First-principles data

gaseous MoCl2(NCMe)2 (name: bis(acetonitrile)dichloromolybdenum) was studied in r2SCAN-D4//ωB97X-D3(BJ) (remark: not checked against measurements), where its anion vertical detachment energy (after anion rearrangement) equals 2.89 eV.